Calculated properties

orthorhombic Hf(CN2)2 (Pbcn, No. 60), Ga-on-Hf substitution by the study of a defect (r2SCAN, along one configuration coordinate) -> width of the defect's emission band at half its height, at 300 K 0.61 eV, defect's Huang-Rhys factor 11.0
rhombohedral Mo2O3 (R-3c, No. 167) by r2SCANh -> theoretical band gap 0.19 eV
hexaiodobenzene (C6I6), (010) face by r²SCAN (remark: on (010), nearest to C) -> barrier to splitting gaseous H2 in r2SCAN 2.734 eV, transition-state energy for splitting H2 in r2SCAN 2.73 eV
orthorhombic Ba8Sr8Ti15SnO48 (Imm2, No. 44) by r2SCANh -> formation energy -3.38 eV per atom